Compound & Case & Functional & Remark & O 1s binding energy shift without final-state effects, relative to the O average in the defect-free film [eV] & O 1s binding energy shift without final-state effects, relative to the same atom in the absence of the defect [eV] \\
\hline
amorphous multicomponent oxide with In, Ga and Zn cations in a mole ratio of 1:4:1 & O atom (neighbours Ga at 1.86 Å (which has 4 O), Ga at 1.86 Å (4 O), Ga at 2.08 Å (5 O), Zn at 2.38 Å (4 O); 3.11 Å from the defect) at an O vacancy holding one H (charge -1; as H on metal; the missing O was bonded to 1 In, 1 Ga and 1 Zn; nearest metals Zn at 2.2 Å, Ga at 2.2 Å, In at 2.5 Å, Ga at 2.8 Å and Zn at 3.1 Å) & DFT (r2SCAN) & not checked against measurements; a learned potential made the glass; it may ionize in a larger cell; metals trap two of the electrons, and in HSE06 such forms are almost never as stable as charge +1; without the cell's charged background, about 0.2 eV higher per unit of positive charge; with the core hole its sign may differ & 0.48 & 0.41 \\
amorphous multicomponent oxide with In, Ga and Zn cations in a mole ratio of 1:2:1 & O atom (bonded to 2 Ga and 1 Zn; 3.56 Å from the defect) at an O vacancy holding one H (charge +1; as H on metal; the missing O was bonded to 1 In and 2 Ga; nearest metals Ga at 1.8 Å, Ga at 2.2 Å, In at 3.3 Å, In at 3.4 Å and Ga at 3.5 Å) & DFT (r2SCAN) & not checked against measurements; a learned potential made the glass; without the cell's charged background, about 0.2 eV higher per unit of positive charge; with the core hole its sign may differ & 0.21 & -0.12 \\
amorphous Ga-Zn oxide (Ga:Zn = 5:1) & O atom (bonded to 2 Ga and 1 Zn; 3.58 Å from the defect) at interstitial H (charge -1; as H on metal; nearest metals Zn at 1.6 Å, Ga at 1.8 Å, Ga at 2.7 Å, Ga at 2.8 Å and Ga at 2.8 Å) & DFT (r2SCAN) & not checked against measurements; a learned potential made the glass; usually not the lowest form at this charge; without the cell's charged background, about 0.2 eV higher per unit of positive charge; with the core hole its sign may differ & 0.11 & -0.47 \\
Ga-Zn-O in the amorphous phase (Ga:Zn at. ratio 2:1) & O atom (bonded to 1 Ga and 3 Zn; to 2 Ga and 3 Zn without the defect; 2.38 Å from the defect) at an O vacancy holding one H (charge -1; as H on metal; the missing O was bonded to 2 Ga and 2 Zn; nearest metals Ga at 1.6 Å, Ga at 2.1 Å, Zn at 2.4 Å, Zn at 3.3 Å and Zn at 3.4 Å) & DFT (r2SCAN) & not checked against measurements; a learned potential made the glass; metals trap two of the electrons; includes a lasting rearrangement of the glass; without the cell's charged background, about 0.2 eV higher per unit of positive charge; with the core hole its sign may differ & 0.28 & 0.13 \\